crystal; space group; case; functional; remark; net magnetic moment μ [μB per atom]
tetragonal Mn4CoPtNi4; P4/m; +3% biaxial strain in the (001) plane; v2-sregTM; not the ground state; 1.81